Q: What does r²SCAN give for Ba2CaO6W in I4/m?
A: The electronic permittivity is 4.18, the lowest optical vibration at Γ is 30 cm⁻¹, the highest vibration at Γ, with the longitudinal shift is 829 cm⁻¹ and the mean frequency of the polar vibrations is 134 cm⁻¹.

Task: estimate the r2SCAN+rVV10 result for H4O6TiV in C2.
Answer: largest atomic moment 0.70 μB, magnetisation 0.00 T and lead of parallel spins over the best other order -1 meV per magnetic atom